Fe3Li8N6 (Ibam); r2SCAN meta-GGA; net magnetic moment μ 0.06 Bohr magnetons per atom
Ag2AlInSe4 (I-4); r2SCAN+rVV10; net magnetic moment μ 0.00 Bohr magnetons per atom
BIN2Sr2 (R-3m); r2SCAN+rVV10; net magnetic moment μ 0.00 Bohr magnetons per atom
F7Si2 (C2/m); r2SCAN+D4; net magnetic moment μ 0.00 Bohr magnetons per atom